Calculated properties

According to rev-vdW-DF2 on r2SCAN+rVV10 geometries, one Al atom on free-standing pristine graphene (remark: the same calculation in r2SCAN+rVV10 missed its lab check; may not be converged) has a binding energy (at its deepest site, against the free atom, positive if bound) of 1.14 eV and an energy relative to the free atom (at the transition state for passing through) of 7.26 eV. At the r2SCAN level, an O self-interstitial (O<sub>i</sub>) in β-gallium(III) oxide (charge 0, at a 3-fold site of O, C1 symmetry, atom: the defect's O, with 1 O and 1 Ga as neighbours) shows a bond angle O-O-Ga of 108 degrees. At the scalar-relativistic LDA level, a neutral Mn atom interacting with a neutral Kr atom in vacuum (lowest electronic state found, relative to the separated-atom limit) (remark: not checked against measurements) shows an interaction energy (1.2 Å apart) of 48.18 eV, an interaction energy (1.3 Å apart) of 31.76 eV, an interaction energy (1.4 Å apart) of 21.12 eV, an interaction energy (1.5 Å apart) of 14.05 eV, an interaction energy (1.6 Å apart) of 9.390 eV and an interaction energy (1.8 Å apart) of 4.303 eV. According to HSE06 + Boltzmann transport with a constant mean free path, CaCu4Al8 (space group I4/mmm) (r2SCAN structure) (remark: not checked against measurements) has a transverse orbital magnetoresistance Δρ/ρ (averaged over three axes, with field times mean free path at 100 T nm) of 4.0 %, a transverse orbital magnetoresistance Δρ/ρ (averaged over three axes, with field times mean free path at 1000 T nm) of 90 %, a longitudinal orbital magnetoresistance Δρ/ρ (averaged over three axes, with field times mean free path at 100 T nm) of 1.6 % and a longitudinal orbital magnetoresistance Δρ/ρ (averaged over three axes, with field times mean free path at 1000 T nm) of 19 %. At the LAK ΔSCF on r2SCAN geometries level, an O atom (neighbours Zn at 1.85 Å (which has 4 O), Zn at 1.86 Å (4 O), In at 2.02 Å (6 O); 3.45 Å from the defect) at an O vacancy (charge +2; the missing O was bonded to 4 Zn; nearest metals Zn at 2.4 Å, Zn at 2.5 Å, Zn at 2.6 Å, Zn at 2.6 Å and Zn at 3.3 Å) in amorphous In-Zn oxide (In:Zn = 1:3) (remark: not checked against measurements; a learned potential made the glass; includes a lasting rearrangement of the glass; without the cell's charged background, about 0.2 eV higher per unit of positive charge) shows a core-level O 1s binding-energy shift (relative to its element's mean in the defect-free film) of -0.59 eV. At the r2SCAN level, an In atom (bonded to 5 O; to 6 O without the defect; 2.49 Å from the defect) at an O vacancy (charge 0; the missing O was bonded to 2 In, 1 Ga and 1 Zn; nearest metals Ga at 1.6 Å, Zn at 1.7 Å, In at 2.5 Å, In at 3.2 Å and Ga at 3.8 Å) in low-density non-crystalline InGaZnO<sub>4</sub> (mass density 5.24 g/cm³) (remark: such values missed their lab check, which had only other elements; a learned potential made the glass) shows a quadrupole coupling C_Q of ¹¹⁵In of -254 MHz and a field-gradient asymmetry η of 0.22. At the r2SCAN-D4//ωB97X-D3(BJ) level, the process CuS(g) + e⁻ → Cu⁺(g) + S(g) + 2e⁻ (remark: not checked against measurements) shows a thermochemical threshold energy at 0 K of 11.45 eV. According to ωB97X-D3(BJ), gaseous SnCl3(OCH2CF3)⁻ (doublet, anion of: trichloro(2,2,2-trifluoroethoxo)tin) has a largest Cl-Sn-O angle of 98 degrees. According to PBEsol, H at the Σ5 (001) twist grain boundary in fcc Ir (one solute atom per 0.74 nm²) (remark: only its sign in r2SCAN was checked against measurements) has a Rice-Wang change in the work of separation per solute atom (negative if embrittling) (solute at its most stable site on either fracture surface) of -1.04 eV. According to HISS, a Cu substitutional on Hf (CuHf) in HfZrO<sub>4</sub> (HZO) (space group Pc, no. 7) (total magnetic moment 3 μB for q = +2 and 4 μB for q = +1, metastable configuration at q = +2) (remark: the same atoms are lower as another defect; may be a broken-symmetry spin state; one charge is never the lowest (negative U); the spin is unsure; the carrier changes its orbital on the way; the host also self-traps holes; from an extrapolated curve; such barriers missed their lab check, and real ones can be far lower) has a classical capture barrier from the configuration-coordinate curves (hole capture at charge +1) of 0.04 eV. According to rev-vdW-DF2, Sn_3 cluster on the bare buckled-dimer Si(100) surface in its p(2×2) cell (lowest-energy geometry found, no chemical reaction with the support) (remark: the same calculation in r2SCAN+rVV10 missed its lab check; the program warned about an electronic state) has a binding energy per atom against free atoms (positive if bound) of 3.63 eV. At the r2SCAN+rVV10 level, the etch step *TiCl2 + *O + HF(g) + HF(g) → *TiCl2-F + *O-H + HF(g) (HF splitting its H-F bond over TiCl2 and O, with a second HF as the proton's relay) on chlorinated rutile TiO2(110), with 2.6 terminal Cl and 2.6 bridging Cl per nm² (at a site where one Ti atom starts bonded to O at 1.83, O at 1.84, O at 1.96, O at 2.01, Cl at 2.47, Cl at 2.50 Å, 1.15 nm² cell) (remark: not checked against measurements; a barrierless path may exist; a higher saddle may lie on the way; includes the strain of a crowded layer; other bonds change too; sensitive to the slab's thickness; the barrier may be largely the molecule's release from another site; the product isn't quite the equation's; the saddle covers only a later part of the step; the saddle covers only part of the step) shows a reverse barrier (from the adsorbed products) of 1.45 eV.